DFT results

With PBEsol on r2SCAN+rVV10 geometries, we obtain for a missing O atom at the (010) 180° domain wall of ferroelectric orthorhombic Hf₀.₅Zr₀.₅O₂ (space group Pca2₁) (with the tetragonal pattern reversed and the polar layers in register, which is locally Pbca, cations ordered in planes that alternate along c, at +1% biaxial strain across the polar axis, charge +2, defect at (0.25, 0.75, 0.25) of the non-polar parent's cell, 3-fold O site, one defect per 53 Å² of wall, wall moving with oxygen crossing the cation plane) (remark: not checked against measurements; uncorrected for its images' field, which can attract the wall) a barrier to the wall stepping through the defect in the more favourable direction of 0.895 eV, an Eb (wall step through the defect, harder direction) of 1.009 eV, a highest overall energy barrier for domain-wall motion past the defect in the easier direction of 1.044 eV and an overall DW propagation barrier across the defect site (harder direction) of 1.044 eV.
Calculations on Sc in place of Al at the 180° domain wall on (21-30) in wurtzite AlN (an IDB* with a kink every 2½ cells, whose step moves those kinks, at -2% biaxial strain across the polar axis, charge 0, one defect per 81 Å² of wall) with HSE06 on r2SCAN+rVV10 geometries (remark: not checked against measurements) yield a barrier to the wall stepping through the defect in the more favourable direction of 1.067 eV, an Eb (wall step through the defect, harder direction) of 1.083 eV, a highest overall energy barrier for domain-wall motion past the defect in the easier direction of 1.336 eV, an overall DW propagation barrier across the defect site (harder direction) of 1.353 eV and a domain-wall motion barrier without the defect, for the same wall area of 1.235 eV.
With HSE06 on r2SCAN+rVV10 geometries, we obtain for Y in place of Hf at the 180° domain wall on (100) in polar orthorhombic (Pca21) HfO2 (with the tetragonal pattern reversed and the polar layers in register, charge -1, defect at (0, 0, 0) of the non-polar parent's cell, one defect per 51 Å² of wall, wall moving with oxygen crossing the cation plane) (remark: not checked against measurements; uncorrected for its images' field, which can attract the wall) a barrier to the wall stepping through the defect in the more favourable direction of 0.053 eV, an Eb (wall step through the defect, harder direction) of 0.234 eV, a highest overall energy barrier for domain-wall motion past the defect in the easier direction of 0.265 eV and an overall DW propagation barrier across the defect site (harder direction) of 0.274 eV.
Calculations on Al in place of Ga at the 180° domain wall on (21-30) in wurtzite GaN (an IDB* with a kink every 2½ cells, whose step moves those kinks, charge 0, one defect per 87 Å² of wall) with LDA on r2SCAN+rVV10 geometries (remark: not checked against measurements) yield a barrier to the wall stepping through the defect in the more favourable direction of 1.245 eV, an Eb (wall step through the defect, harder direction) of 1.245 eV, a highest overall energy barrier for domain-wall motion past the defect in the easier direction of 1.245 eV, an overall DW propagation barrier across the defect site (harder direction) of 1.245 eV and a domain-wall motion barrier without the defect, for the same wall area of 1.146 eV.